AlIn<sub>6</sub>P<sub>2</sub>As<sub>5</sub> (P1), neutral vacant arsenic site (VAs) (site 4 of 5), 28-atom cell, chemical potentials of the pure elements
functional: MACE-MPA-0+D3(BJ) (machine-learned potential)
formation energy: 1.81 eV

orthorhombic NiGe (Pnma), (001) surface, 11.7 Å film
functional: DFT-PBE
surface energy γ: 1.37 J/m²

SnGe<sub>2</sub>SiO<sub>8</sub> (C2/m), chlorine dopant on an oxygen site (ClO) (next to 2 Ge and 1 Si), 12.5% Cl-doped
functional: PBE0
remark: doubtful
total spin magnetic moment of the cell: 0.036 μ_B
largest local magnetic moment (spin contribution): 0.016 μ_B

Ti<sub>2</sub>CSi (Pmc2<sub>1</sub>)
functional: RPBE
density of states N(E) averaged over approximately E<sub>F</sub> ± 0.2 eV: 0.257 states/eV per atom

ordered WS<sub>0.25</sub>Se<sub>1.75</sub> (P3m1), neutral native sulfur interstitial (S<sub>i</sub>), 36-atom cell, chemical potentials of the pure elements
functional: PET-OMat-S+D3(BJ) (machine-learned potential)
formation energy: 1.59 eV

ordered Sn<sub>0.25</sub>Si<sub>0.75</sub> (100) surface (Pmma), H-terminated 8.0 Å slab
functional: DFT (LDA)
excess energy per unit surface area vs. the bulk and free H<sub>2</sub> molecules: -0.041 J/m²

Cd2ZnTe3 (Cm), Ga substituting for Cd, 1 in 10
functional: DFT-PBEsol
calculated maximum bandgap in the neighbourhood of the Fermi energy: 0.556 eV
calculated occupied-unoccupied gap: 0.000 eV

In2GeSiO7 (Cm), neutral O vacancy (site 4 of 5), 33-atom cell
functional: DFT-PBEsol
mean outward NN displacement Δr around the defect: -0.147 Å
maximum displacement of a host atom from its unrelaxed position: 0.200 Å

Ga<sub>2</sub>AsCl (100) surface (Pmn2<sub>1</sub>), slab thickness = 4.0 Å
functional: DFT (r2SCAN)
remark: doubtful: it includes the strain energy of another functional's geometry
surface energy γ: 0.19 J/m²

γ-Si3N4 (Fd-3m), B substituting for Si (6-fold site), 1 in 12
functional: DFT-PBE
substitutional energy: 3.58 eV

Mg<sub>2</sub>SiGeO<sub>6</sub> (Cm)
functional: rigid-ion Morse (force field)
volume: 9.9 A^3/atom

WHfO<sub>4</sub> (001) surface (P2<sub>1</sub>/c), slab thickness = 10.2 Å
functional: PET-OMat-S (machine-learned potential)
surface energy γ: 1.45 J/m²

HfTiSe2Te2 (P2/m), Bi substituting for Se, 1 in 8
functional: r2SCAN+rVV10
density of states N(E) averaged over approximately E<sub>F</sub> ± 0.4 eV: 0.399 states/eV per atom

MgCoO2 (Pmn21), (100) surface, 4.9 Å film
functional: PBE0
remark: not the ground state
calculated band gap: 3.57 eV

GeTiO<sub>4</sub> (100) surface (P-42<sub>1</sub>m), slab thickness = 6.8 Å
functional: rigid-ion Morse (force field)
surface energy γ: 1.94 J/m²

CaBa<sub>2</sub>B<sub>2</sub>O<sub>6</sub> (100) surface (C2/m), slab thickness = 8.4 Å
functional: PBE+D3(BJ)
remark: doubtful: it includes the strain energy of another functional's geometry
surface energy γ: 1.16 J/m²

Mo<sub>2</sub>Zr (I4<sub>1</sub>/amd), biaxially strained by -0.8% in the (001) plane
functional: DFT-PBEsol
lattice constant a: 5.282 Å
lattice constant c: 7.610 Å

BN (P-6m2), two-dimensional crystal, 3L
functional: hybrid DFT (HSE06)
ionisation energy: 6.54 eV

AlBAs<sub>2</sub> (C2/m)
functional: PET-MAD-S 1.6 (machine-learned potential)
volume: 18.1 A^3/atom

Pb<sub>8</sub>SeS<sub>3</sub>Te<sub>4</sub> (I4/mmm)
functional: DFT-PBEsol
E<sub>f</sub>: -0.39 eV per atom

Au3Cu3Sn2 (Amm2)
functional: DFT-PBEsol
lattice constant a: 4.401 Å
b: 6.091 Å
lattice constant c: 9.861 Å

Si<sub>4</sub>GeC<sub>3</sub> (P-43m), aluminum dopant on a silicon site (AlSi), 1 in every 16 substituted
functional: DFT-PBE
lattice constant a: 4.695 Å
mean dopant-site bond length (CN = 4): 2.142 Å
volume change per atom: 0.554 %

ordered chalcopyrite SnZnP<sub>2</sub>
functional: PET-OMAD-S (machine-learned potential)
volume: 22.3 A^3/atom

PtMg<sub>2</sub>Li (Fm-3m), neutral vacant platinum site (VPt), supercell size: 32 atoms
functional: optB88-vdW
density of states N(E) averaged over approximately E<sub>F</sub> ± 0.4 eV: 0.340 states/eV per atom